{"formula": "Al7P2AsSb4", "sg": "R3m", "case": "point defect Sn_Al (site 3 of 7), 1 in 28", "xc": "GGA-PBEsol", "remark": "doubtful", "computed largest spacing between adjacent energy levels near the Fermi level [eV]": 0.305}
{"formula": "YbNi2Si2", "sg": "I4/mmm", "case": "(100) surface, 5.8 Å film", "xc": "GGA-PBEsol", "mean density of states in a window of roughly ±0.2 eV centred on E_F [states/eV per atom]": 1.483}